Simulation summary

With PBEsol, we obtain for the band of the O-H stretch of hydrogen-bonded OH2 bonded to Mg (one mode per cell) at the reacting site before the step Mg-O-H* + HfCl4 → Mg-O-HfCl3* + HCl (earlier: MgCp2 binds at O-H and loses Cp as CpH, then H2O replaces the grafted group's Cp with OH, releasing CpH) on α-cristobalite SiO2(101) with 4.9 single silanols per nm² (1.6 nm² cell) (remark: not checked against measurements; other bonds also changed, which the equation doesn't show; rough, from few k-points) an in-plane infrared intensity I_x + I_y per cell of 1200 km/mol.

Calculations on the band of the bend of OH bonded to two Hf (the lower in wavenumber of 2 such; 3 modes per cell) at the reacting site before the step O-H* + TaCl5 → O-TaCl4* + HCl on hydroxylated m-HfO2(-111) with 2.3 terminal and 2.3 bridging OH groups per nm² (1.3 nm² cell) with PBEsol (remark: not checked against measurements) yield an IR intensity per cell with the field normal to the surface of 62 km/mol.

With PBEsol, we obtain for the band of the O-H stretch of hydrogen-bonded OH bonded to two Zr (the lower in wavenumber of 2 such; one mode per cell) at the reacting site after the step O-H* + MoO2Cl2 → O-MoO2Cl* + HCl on hydroxylated monoclinic ZrO2(001), with 7.5 bridging OH per nm² (1.1 nm² cell) (remark: not checked against measurements; the product may have lower forms; rough, from few k-points) an in-plane infrared intensity I_x + I_y per cell of 2700 km/mol.

Calculations on the band of the twist of NH2 bonded to Ru and Si (mixed with the rock of CH3 bonded to C; 2 modes per cell) at the reacting site after the step Ru(dmbd)(CO)3 → Ru(dmbd)(CO)2* + CO (dmbd = 2,3-dimethylbutadiene) on β-Si3N4(0001) with 6.0 NH2/nm² and 6.0 NH/nm² (1.5 nm² cell) with PBEsol (remark: not checked against measurements; the product may have lower forms) yield an IR intensity per cell with the field normal to the surface of 17 km/mol.

Calculations on the band of the antisymmetric C-H stretch of CH3 bonded to C (mixed with the antisymmetric C-H stretch of CH2 bonded to C and Zn; the 2nd highest in wavenumber of 3 such; one mode per cell) at the reacting site after the step ZnEt2 → ZnEt* + Et* on bare molybdenum (110) substrate (1.1 nm² cell) with r2SCAN+rVV10 (remark: not checked against measurements; the product may have lower forms) yield an IR intensity per cell with the field normal to the surface of 0.0 km/mol.

Calculations on the band of the Si-O stretch of O bonded to Al and Si (mixed with the Al-O stretch of O bonded to Al and Si; one mode per cell) at the reacting site after the step O-H* + SiMe3(NMe2) → O-SiMe3* + HNMe2 on OH-terminated α-Al2O3(1-102) with 4.1 terminal OH nm⁻² and 4.1 bridging OH nm⁻² (1.2 nm² cell) with rev-vdW-DF2 (remark: not checked against measurements; the product may have lower forms) yield an IR intensity per cell with the field normal to the surface of 190 km/mol.

Calculations on the band of the In-Cl stretch of Cl bonded to In (one mode per cell) at the reacting site after the step HfCl4 → HfCl3* + Cl* on bare InAs(110) (1.6 nm² cell) with rev-vdW-DF2 (remark: not checked against measurements; the product may have lower forms) yield an IR intensity per cell with the field normal to the surface of 5.1 km/mol.

Calculations on the band of the rock of CH2 bonded to C and Ru (mixed with the rock of CH3 bonded to C; C-C stretch of CH3 bonded to C; the higher in wavenumber of 2 such; one mode per cell) at the reacting site after the step Ru(dmbd)(CO)3 → Ru(dmbd)(CO)2* + CO* (dmbd = 2,3-dimethylbutadiene) on bare Al(111) (1.1 nm² cell) with r2SCAN+rVV10 (remark: not checked against measurements; the product may have lower forms) yield an IR intensity per cell with the field normal to the surface of 0.6 km/mol.